Computed values

formula & symmetry & system & functional & remark & result \\
\hline
MoOCl4 adsorbed on fluorinated α-Al2O3(0001), with 15.3 bridging F per nm² & - & coverage 0.73 per nm², intact & RPA+rSE@PBEsol//r2SCAN+rVV10 & not checked against measurements & adsorption energy (negative if bound) -0.40 eV \\
W(110) (clean surface) & - & SiH3(NSi2H6) adsorbed, slab cell with a surface area of 1.13 nm² & transition-state theory on optB88-vdW//r2SCAN+rVV10 & not checked against measurements & Arrhenius activation energy of molecular desorption (250 °C) 5.49 eV; log10 of the rate constant of molecular desorption in s⁻¹ (150 °C) -43.9; log10 of the rate constant of molecular desorption in s⁻¹ (250 °C) -31.4; log10 of the rate constant of molecular desorption in s⁻¹ (350 °C) -22.9; log10 of the rate constant of molecular desorption in s⁻¹ (450 °C) -16.8 \\
the reaction HCl* → Cl* + H* on Rh(111) precovered with 7.9 CO per nm² & - & 1.01 nm² cell & r2SCAN+rVV10//rev-vdW-DF2 & the same calculation in rev-vdW-DF2 missed its lab check on clean surfaces' barriers; any barrier to entering the layer is left out; the slab's lower magnetic state isn't used & energy of the transition state relative to the gas-phase reactant -0.29 eV \\
orthorhombic Al-Re compound Al6Re & #63 & interstitial oxygen & RPBE & not checked against measurements & formation energy relative to that of O's most stable site (extreme Al-rich limit, where a native defect costs no energy) 0.00 eV; formation energy relative to that of O's most stable site (extreme Re-rich limit, where a native defect costs no energy) 0.00 eV; formation energy relative to that of O's most stable site (chemical potentials midway between their two extremes) 0.00 eV \\
gas-phase reaction Fe(CO)3 → Fe(CO)2 + CO & - & - & a collision-limit estimate on ωB97M-V//PBE0-D3(BJ) & not checked against measurements; spin-contaminated & log10 of an upper bound on the high-pressure rate constant in s⁻¹ (200 °C) 4.5; log10 of an upper bound on the high-pressure rate constant in s⁻¹ (300 °C) 6.7; log10 of an upper bound on the high-pressure rate constant in s⁻¹ (400 °C) 8.3 \\
non-crystalline In-Ga oxide of metal composition In:Ga = 1:1 & - & O atom (bonded to 4 In; 3.40 Å from the defect) at interstitial H (charge +1; as a hydroxyl; nearest metals Ga at 2.4 Å, In at 2.7 Å, Ga at 3.0 Å, Ga at 3.0 Å and In at 3.1 Å) & LAK on r2SCAN geometries & such values missed their lab check; a learned potential made the glass & quadrupole coupling C_Q of ¹⁷O 2.26 MHz \\
2-atom W cluster supported on α-cristobalite SiO2(101) with a single-silanol density of 4.9 nm⁻² & - & unreacted adsorbed state & rev-vdW-DF2 & the same calculation in r2SCAN+rVV10 missed its lab check; may include a change of the surface itself; rests on an intact structure that is metastable against reacting with the surface & energy of the heaped or upright form less the flat-lying form -0.14 eV \\
amorphous InGaZnO4 & - & O atom (bonded to 1 In and 2 Ga; 3.93 Å from the defect) at an O vacancy holding two H (charge +2; as one H on metal and a hydroxyl; the missing O was bonded to 2 In and 1 Zn; nearest metals In at 2.0 Å, In at 2.3 Å, Zn at 2.7 Å, Ga at 3.4 Å and Ga at 3.6 Å) & LAK on r2SCAN geometries & such values missed their lab check; a learned potential made the glass; the structure isn't a minimum in HSE06 & quadrupole coupling C_Q of ¹⁷O 3.86 MHz \\
δ-TiN & - & fluorine-on-nitrogen substitution & PBEsol & not checked against measurements & isotropic principal value of the elastic dipole (positive if it expands the crystal) 8.1 eV \\
Si3H8(ads) → SiH3SiH2SiH2(ads) + H(ads) on Si-terminated tetragonal MoSi2(112) & - & - & harmonic transition-state theory on rev-vdW-DF2 & this method missed its lab check on barriers & log10 of the forward rate constant in s⁻¹ (200 °C) 9.2; log10 of the forward rate constant in s⁻¹ (300 °C) 9.6; log10 of the forward rate constant in s⁻¹ (400 °C) 9.9; log10 of the backward rate constant in s⁻¹ (300 °C, per site at unit coverages) 0.3; log10 of the reaction probability per collision from the gas (300 °C) -2.4 \\
H-covered Si(111) with one adatom bound to each topmost Si & - & etch step (*Si)GeBr3 + H2O(g) → *SiH + GeBr3(OH)(g) (H2O breaking the last Ge-Si back bond), 1.15 nm² slab model & transition-state theory on RPBE//r2SCAN+rVV10 & r2SCAN+rVV10 missed its lab check on barriers & log10 of the rate of crossing the barrier in s⁻¹ (from the gas at 1 Torr, per free site, 25 °C) -32.3; log10 of the rate of crossing the barrier in s⁻¹ (from the gas at 1 Torr, per free site, 250 °C) -17.4; log10 of the rate of crossing the barrier in s⁻¹ (from the gas at 1 Torr, per free site, 600 °C) -9.3 \\
Sn_In with added H near the a-HfO2/a-In3GaZn2O8 interface & - & 1.5 Å deep in a-In3GaZn2O8, measured from interface 1 & HSE06 & one site in one model & net spin moment (charge state 0) 0.00 μB \\
dissociation of gaseous HfHF⁺ into HfF and H⁺ & - & - & ωB97M-V//ωB97X-D3(BJ) & not checked against measurements & dissociation energy at 0 K 8.88 eV \\
orthorhombic PtSi (platinum silicide) & #62 & (011) facet, outer planes as cut: Pt2/Si2/Si2/Pt2 at depths of 0.0/0.9/1.9/2.7 Å, axes: 5.7 × 3.6 × 6.0 Å & r2SCAN+rVV10//rev-vdW-DF2 & not checked against measurements & surface energy 2.21 J/m2 \\
aqueous conversion of [Mn(HO2)3(H2O)3]⁻ (distorted octahedral, sextet, ligand bound by 2 O and 1 OH, protonated at O ×2 and coordinated O) to [Mn(HO2)3(H2O)2]⁻ (trigonal bipyramidal, sextet, ligand bound by 3 O, protonated at O ×3) & - & balanced by liquid water; ligand, in any protonation state: peroxide & ωB97M-V/SMD//B3LYP-D4 with no outer waters & not checked against measurements & standard Gibbs energy change at 25 °C -9.2 kJ/mol \\
In-Ga-Zn oxide (amorphous, 2:3:1 metal atomic ratio) & - & O atom (bonded to 3 In and 1 Ga; 3.01 Å from the defect) at an O vacancy holding two H (charge +2; as one H on metal and a hydroxyl; the missing O was bonded to 1 In and 2 Ga; nearest metals Ga at 2.0 Å, In at 2.0 Å, Ga at 2.5 Å, Zn at 3.5 Å and Ga at 3.5 Å) & HSE06 on r2SCAN geometries & such values missed their lab check; a learned potential made the glass & quadrupole coupling C_Q of ¹⁷O 2.23 MHz \\